DFT results

r2SCAN+rVV10 run on MgP4 [P2_1/c] finished: theoretical bandgap = 0.73 eV
PET-OMAD-S (machine-learned potential) run on Nb6VPt [I4/mmm] finished: atomic volume = 16.7 Å3/atom
BLYP run on Zr4Ta2C5(010) [C2/m], 9.7 Å film finished: WF = 3.07 eV
rev-vdW-DF2 run on In2ZrBr6 [R-3] finished: atomic volume = 32.2 Å3/atom
r2SCAN run on Zr2Ta2WC5 [Cm] finished: density of electronic states g(E) within roughly 0.4 eV on either side of the Fermi level = 0.282 states/eV per atom
LDA run on Ag3CuCo2Sn2 [R-3m] (remark: doubtful) finished: spin polarization near E_F = -12.03 %, maximum atom-resolved spin moment = 0.214 μB
PBEsol+DMFT run on Mo3VS5Se3 [P3m1] finished: largest lasting magnetic moment of any d shell in the paramagnetic regime = 0.517 μB, largest equal-time local magnetic moment of any d shell = 1.845 μB
r2SCAN+SOC run on TaTi3Cu3 [P6mm] finished: atomic volume = 14.6 Å3/atom
rev-vdW-DF2 run on O1-NiO2 [P-3m1], Si substituting for O, 1 in 18 finished: theoretical widest DOS gap near the Fermi level E_F = 0.480 eV, theoretical HOMO-LUMO gap = 0.480 eV
PBEsol run on rocksalt ZrN, Ru dopant on a Zr site, 3.7% Ru finished: density of electronic states g(E) within roughly 0.4 eV on either side of the Fermi level = 0.342 states/eV per atom
PBEsol+D3(BJ)-ATM run on NpSb [Fm-3m] (remark: doubtful: it includes the strain energy of another functional's geometry) finished: formation energy from the elements = 0.32 eV per atom
HSE06 run on Nb4Mo(101) [I4/m], 8.8 Å film finished: theoretical bandgap = 0.00 eV